DFT results

HSE06 (relaxed in HSE06) predicts that interstitial H in amorphous InGaZnO4 of low density (5.24 g/cm³) (remark: a learned potential made the glass; not checked against measurements) has a standard deviation over sites of the lowest single-hop barrier (charge +1, the proton moves to another O) of 0.32 eV.

PBE0-D3(BJ)//ωB97X-D3(BJ) gives cleavage of the SiH2–NCO bond in gas-phase SiH2(NCO) (remark: not checked against measurements) a bond dissociation energy at 0 K of 4.18 eV.

r²SCAN+rVV10 predicts that the reaction SiH4 → SiH3* + H* on dried amorphous SiO2, with strained, exposed Si and 1.4 free OH per nm² (1.45 nm² cell) (remark: one patch of a glass that a learned potential made; the slab has a lower form) has a H-Si distance at the transition state (a bond that the reaction forms) of 1.68 Å, a Si-O distance at the transition state (a bond that the reaction forms) of 2.12 Å, a Si-O distance at the transition state (a bond that the reaction breaks) of 1.79 Å and a lower bound on the transition state's imaginary frequency of 139 cm-1.

r²SCAN on r²SCAN+rVV10 geometries predicts that a C atom (bonded to 3 C and Ru; one of 3 alike) of intact adsorbed (2,4-dimethylpentadienyl)(ethylcyclopentadienyl)ruthenium on clean Ru(0001) (surface concentration Γ = 0.99 nm⁻²) (remark: partly dissociated, with a bond stretched by over 18%) has a Bader charge of C (ground state) of -0.12 e, a Bader charge of C (with the core hole, counting its charge) of -1.11 e, an adsorbate's gain of Bader electrons with the core hole (which overstates the charge transfer) of 0.88 and a range of the initial-state C 1s shifts over the like atoms (highest less lowest) of 0.27 eV.

transition-state theory on optB88-vdW//r²SCAN+rVV10 gives tricarbonyl(cycloheptatriene)molybdenum adsorbed on a full inhibitor layer of acetic acid (bound by AcOH → C2H3O2* + ½ H2; 7.4 per nm²), less one molecule per cell, on clean W(110) (surface cell area 1.48 nm², p = 10 Pa) (remark: not checked against measurements; with estimated vibrations) a log10 of the equilibrium fractional coverage by the intact molecule, ignoring reactions (250 °C) of -8.6.

rev-vdW-DF2 predicts that the α-Al2O3(0001)-supported Zn_6 cluster (bare support) (lowest-energy structure found, unreacted with the surface) (remark: the same calculation in r2SCAN+rVV10 missed its lab check; the flat form isn't level) has a binding energy per atom against isolated adatoms (positive if bound) of 0.33 eV, an energy to detach one atom as an isolated adatom of 0.72 eV, an energy per atom relative to the bulk metal of 0.46 eV, a binding energy per atom against free atoms (positive if bound) of 0.64 eV, an energy to split into adsorbed clusters of 4 and 2 atoms of 1.16 eV and an energy to split into adsorbed clusters of 3 and 3 atoms of 1.35 eV.

r²SCAN+rVV10 predicts that a Mo atom (bonded to 2 O and 2 Cl, and to 2 O of the surface) of intact adsorbed MoO2Cl2 on hydroxylated (-111) surface of monoclinic HfO2 with 2.3 terminal and 2.3 bridging OH groups per nm² (surface concentration Γ = 0.76 nm⁻²) has a shortest bond length Mo-O of 1.67 Å, a longest bond length Mo-O of 1.75 Å, a shortest bond length Mo-Cl of 2.30 Å, a longest bond length Mo-Cl of 2.53 Å, a shortest bond length Mo-O (to the surface) of 2.06 Å and a longest bond length Mo-O (to the surface) of 2.28 Å.

r2SCAN predicts that a phosphorus vacancy in GaP (gallium(III) phosphide) (charge -1, atom: Ga with 3 P at 2.38 to 2.58 Å and 1 Ga at 2.77 Å, 2.0 Å from the defect) (remark: the vacancy's electrons may be shared out unevenly) has a Bader charge of Ga (ground state) of 0.55 e and a change in the Bader charge of Ga (from the perfect crystal) of -0.25 e.

ωB97X-D3(BJ) predicts that the gas-phase oxidative addition Ir(hfac)(CO) + SiH4 → IrH(SiH3)(hfac)(CO) (hfac: hexafluoroacetylacetonate) has a Hirshfeld charge on the Ir in the first reactant of 0.16 e, a Si-H distance (reacting bond in the second reactant) of 1.48 Å, a Si-H Mayer bond order (reacting bond in the second reactant) of 0.96 and a Hirshfeld charge on the Si in the second reactant of 0.29 e.

rev-vdW-DF2 predicts that CHCHCHCHCH adsorbed on Si-terminated MnP-type RhSi(011) (axes b < a < c) (remark: this method missed its lab check) has a formation energy (against CH4(g) and H2(g)) of 5.45 eV.

PBEsol ΔSCF on r²SCAN+rVV10 geometries predicts that a surface Si atom (bonded to 2 Si and 4 Ti, and to Si of the adsorbate; 0.1 Å below the adsorbate-free surface's top heavy atom) beside reacted trisilylamine (split into H8NSi3 (on Si and Ti) and H (on Si and Ti)) on clean C54-TiSi2(001) slab (surface concentration Γ = 0.64 nm⁻²) (remark: its lab check passed, but had no case like this; the thin slab distorts; the surface is metastable, as it has a lower form; other products may be lower) has a core-level Si 2p3/2 binding energy (from the Fermi level, calibrated to one measured line) of 99.31 eV and a core-level Si 2p3/2 binding-energy shift (relative to the substrate's own line) of 0.16 eV.

r²SCAN+rVV10//rev-vdW-DF2 gives the conversion of adsorbed BH3 and adsorbed fluorine into adsorbed BH2 and adsorbed HF on Ir(211) (remark: the same calculation in rev-vdW-DF2 missed its lab check; an earlier saddle may be higher) an activation barrier from the separately adsorbed reactants of 0.76 eV.

LDA gives Ce-substituted Pca2₁ Hf0.5Zr0.5O2, 6.25% of cation sites (Hf15Zr15Ce2O64 SQS (one configuration), (111) film strained biaxially by +2%, collective polarization reversal, anions crossing the cation planes, Pbcm-mediated) (remark: the same calculation in r2SCAN+rVV10 missed its lab check; real films switch at far lower fields) an intrinsic coercive field from the path's steepest slope (forward) of 16.9 MV/cm and an intrinsic coercive field from the path's steepest slope (backward) of 17.8 MV/cm.

LAK on r²SCAN geometries gives InAs:Si (F-43m, N_Si = 2.8×10²⁰ cm⁻³, 1.56% of As sites) (neutral dopants in a periodic supercell, lattice constants fixed at the undoped r2SCAN+rVV10 values, without SOC) (remark: not checked against measurements) a Fermi level below the valence band edge (undoped host with as many holes in rigid bands) of 0.111 eV and a density of states at the Fermi level (undoped host with as many holes in rigid bands) of 3.8e+21 per eV per cm³.

HSE06 (relaxed in HSE06) predicts that one added water molecule (whole or as two hydroxyls) in amorphous In-Zn oxide (In:Zn = 2:1) (at a site beside a void where it rests at charge 0 as two hydroxyls, with O bonded to Zn at 1.94 Å, In at 2.24 Å, and O bonded to Zn at 2.10 Å, In at 2.21 Å, In at 2.25 Å, Fermi level at the conduction band minimum, against water vapour) (remark: a learned potential made the glass; not checked against measurements, and a related check on crystals missed; without dispersion; one site in one model) has a formation energy (charge 0) of -2.12 eV.

HSE06 on r²SCAN geometries predicts that an O atom (bonded to 4 In; 2.80 Å from the defect) at interstitial H (charge -1; as H on metal; nearest metals Zn at 1.8 Å, In at 1.9 Å, Zn at 2.0 Å, Zn at 3.0 Å and In at 3.1 Å) in amorphous In-Zn-O with In:Zn = 1:1 (remark: such values missed their lab check; a learned potential made the glass; it may ionize in a larger cell; usually not the lowest form at this charge) has a quadrupole coupling C_Q of ¹⁷O of -2.25 MHz.

HSE06 gives a V_O–N complex (2 N in place of 2 O next to the vacancy) near the a-SiO2/a-InGaZnO4 interface in model 2 (1.2 Å into the a-InGaZnO4 from interface 1) (remark: one site in one model; this method missed its lab check) an isotropic N-14 hyperfine coupling of the atom with the most spin (charge state +3) of 32.2 MHz.

HSE06 gives AgLuSi [P-62m, No. 189] (r2SCAN-relaxed structure) a ballistic conductance per area (across the (0001) plane) of 0.106 ×10¹⁵ S/m², a ballistic conductance per area (across the (10-10) plane) of 0.0614 ×10¹⁵ S/m², a ballistic conductance per area (across the (11-20) plane) of 0.0601 ×10¹⁵ S/m² and a ballistic conductance per area (across the (10-11) plane) of 0.0978 ×10¹⁵ S/m².

HSE06 ΔSCF on r²SCAN geometries gives an In atom (with a share of the trapped electrons; neighbours O at 2.06, 2.21, 2.29 and 2.31 Å; nearest metal Zn at 2.61 Å; 2.68 Å from the defect) at interstitial H (charge -1; as a hydroxyl; nearest metals Zn at 2.4 Å, Zn at 2.6 Å, Zn at 2.6 Å, Ga at 2.7 Å and In at 2.7 Å) in amorphous multicomponent oxide with In, Ga and Zn cations in a mole ratio of 1:1:4 (remark: not checked against measurements; a learned potential made the glass; the structure isn't a minimum in HSE06; it may ionize in a larger cell; metals trap two of the electrons, and in HSE06 such forms are almost never as stable as charge +1; without the cell's charged background, about 0.2 eV higher per unit of positive charge) a core-level In 3d binding-energy shift (relative to its element's mean in the defect-free film) of -0.96 eV.

RPBE//r²SCAN+rVV10 gives pivalic acid adsorbed on clean Mo(110) (1.12 nm² supercell) (remark: not checked against measurements) a molecular adsorption energy (negative if bound) of -0.31 eV.

CCSD(T)//ωB97X-D3(BJ) gives the gas-phase dissociative ionization e⁻ + NiBr(NH2) → NiBr⁺ + NH2 + 2 e⁻ (remark: not checked against measurements; a ground state's spin is unsure) a thermochemical threshold energy at 0 K of 12.19 eV.

r²SCAN+rVV10//rev-vdW-DF2 predicts that the H-loss step H2O* → OH* + H* on the ScSi(010) slab (Sc/Si-terminated, bulk cell edges c < a < b) (remark: the same calculation in rev-vdW-DF2 missed its lab check) has an activation barrier from the adsorbed reactant of 0.57 eV and an energy of the transition state relative to the gas-phase reactant of -0.36 eV.

PBEsol gives Mo segregated at the Σ5 (210)[001] symmetric tilt grain boundary in fcc Cu (areal solute density 1/0.86 nm⁻²) (remark: only its sign in r2SCAN was checked against measurements) a Rice-Wang change in the work of separation per solute atom (negative if embrittling) (solute at its most stable site on either fracture surface) of -0.06 eV.

r2SCAN gives a Zn atom (bonded to 4 O at 1.92 to 2.08 Å) in amorphous multicomponent oxide with In, Ga and Zn cations in a mole ratio of 2:1:2 (no defects, quench #2) (remark: such values missed their lab check; a learned potential made the glass) a quadrupole coupling C_Q of ⁶⁷Zn of -17.2 MHz and a field-gradient asymmetry η of 0.80.

PBE0-D3(BJ) predicts that the gas-phase reaction Ga(OtBu)3 + H2S → Ga(OtBu)2(SH) + tBuOH (remark: not checked against measurements) has a reaction enthalpy at 298 K of -33.0 kJ/mol and a reaction entropy at 298 K and 1 bar of 43 J/(mol K).

r2SCAN predicts that substitutional carbon in Si (elemental silicon) (charge 0, Td symmetry, local vibrational mode: the only one, 3-fold degenerate) has a harmonic wavenumber of 595 cm-1, a harmonic wavenumber (64-site cell, one k-point) of 590 cm-1 and a harmonic wavenumber (¹³C in place of ¹²C at the defect's C) of 577 cm-1.

RPBE-D3//r²SCAN+rVV10 predicts that TiCl4 adsorbed on AlN(10-10) with one OH on each top Al and one H on each top N (associative (non-dissociative) adsorption at 1.08 nm⁻²) (remark: not checked against measurements; the surface is metastable, as it has a lower form) has an adsorption energy (negative if bound) of -1.36 eV.

HSE06//r²SCAN+rVV10 gives the initially bare rutile TiO2(110) surface at HCl coverage of 2.6 nm⁻² (1.15 nm² surface cell) (remark: sensitive to the slab's thickness) a highest occupied level of the slab's upper half (relative to vacuum) of -8.39 eV and a lowest unoccupied level of the slab's upper half (relative to vacuum) of -5.14 eV.

LDA predicts that (Zn, Ta)-codoped AlN in the rocksalt structure (16.7% and 8.33% of cation sites, respectively) (zero external stress, random alloy modelled by one Al36Zn8Ta4N48 SQS) (remark: not checked against measurements) has a lattice constant a of 4.104 Å.

r²SCAN+rVV10//rev-vdW-DF2 predicts that a layer of Si adatoms on the Si-terminated (111) surface of NiSi2 (surface cell area 1.15 nm²) (remark: not checked against measurements) has a mean formation energy per adsorbate (0.9 per nm², against SiH4(g) and H2(g)) of 0.02 eV, a mean formation energy per adsorbate (2.6 per nm², against SiH4(g) and H2(g)) of 0.08 eV, a mean formation energy per adsorbate (7.8 per nm², against SiH4(g) and H2(g)) of 0.00 eV and a mean formation energy per adsorbate (15.6 per nm², against SiH4(g) and H2(g)) of -0.02 eV.

r2SCAN gives an O atom (bonded to 3 Ga; 2.31 Å from the defect) at interstitial H (charge -1; as a hydroxyl; nearest metals Ga at 2.3 Å, Zn at 2.4 Å, Ga at 2.7 Å, Ga at 2.8 Å and Zn at 2.9 Å) in amorphous Ga-Zn oxide (Ga:Zn = 1:2) (remark: such values missed their lab check; a learned potential made the glass; metals trap two of the electrons, and in HSE06 such forms are almost never as stable as charge +1) a quadrupole coupling C_Q of ¹⁷O of 5.37 MHz and a field-gradient asymmetry η of 0.30.

LAK on r²SCAN geometries gives an O atom (bonded to 1 In and 2 Ga at 1.84 to 2.18 Å) in amorphous multicomponent oxide with In, Ga and Zn cations in a mole ratio of 1:2:1 (no defects, quench #2) (remark: such values missed their lab check; a learned potential made the glass) a quadrupole coupling C_Q of ¹⁷O of 4.63 MHz.